Simulation summary

Formula & Symmetry & Case & Method & Remark & Formation energy E$_f$ [eV] \\
\hline
Ba$_5$Sn$_2$Bi & No. 140 & V$_{Sn}^{0}$ center, 32-atom cell, from the pure elements & PET-MAD-S 1.6 (machine-learned potential) & - & 2.40 \\
TaNb7As3P5 & C2 & neutral As vacancy (next to 4 Nb and 2 Ta), 32-atom cell, from the pure elements & PBEsol & - & 3.97 \\
Sc$_2$HfPt$_9$ & No. 123 & Hf$_{Sc}^{0}$ center, 24-atom cell, from the pure elements & SCAN & doubtful: it includes the strain energy of another functional's geometry & -0.30 \\
InGaAs$_2$ & No. 115 & V$_{Ga}^{0}$ center, 32-atom cell, from the pure elements & r2SCAN+SOC & - & 3.60 \\